First-principles data

RhRuTaGe in I-4m2, (100) slab, t_film = 6.0 Å | DFT-HSE06 (remark: doubtful: it includes the strain energy of another functional's geometry) | surface energy σ 2.69 J/m²
VTi3, thin (110)-oriented layer, ca. 11 Å thick | MGGAC (remark: doubtful: the average over energy may be far from the value at the Fermi level itself, and can even change the other way) | N(E) within ~0.2 eV of EF 1.170 states/eV per atom
HfZr2In in P4/mmm | PET-OMat-S (machine-learned potential) | volume 22.2 Å^3/atom
Zn6S5Se in C2, neutral sulfur vacancy (site 2 of 3), 36-atom simulation cell | PBE0 | computed widest DOS gap near the Fermi level EF 3.505 eV | computed energy separation between the highest filled and lowest empty states 3.505 eV
PdK2Te2 in Cmc2_1 | r2SCAN+SOC | me* 0.53 mₑ
Ga5NP4 in Imm2, (100) surface, 5.6 Å film | DFT-r2SCAN | average nearest-neighbor distance 2.169 Å | extent of the slab's atomic coordinates along the surface normal 4.365 Å | closest atom–atom distance 1.870 Å
AlPt6Zr in P4/mmm, neutral platinum vacancy (next to 4 Al and 8 Pt), 32 atoms per supercell, pure elements as reference | PET-MAD-S 1.6 (machine-learned potential) | formation energy 1.46 eV
half-Heusler TiIrAs in F-43m | DFT-r2SCAN | computed band gap 1.13 eV